First-principles data

1. V3CoB4 [Immm]: PBE bulk modulus 237 GPa